DFT results

Q: What does DD-RSH-CAM give for Al-site Ta in AlSb (space group F-43m, #216)?
A: The distance from the Ta atom to its nearest neighbour, Sb (charge +1) is 2.71 Å, the displacement of the Ta atom from the lattice site (charge +1) is 0.10 Å, the distance from the Ta atom to its nearest neighbour, Sb (charge 0) is 2.72 Å and the displacement of the Ta atom from the lattice site (charge 0) is 0.05 Å.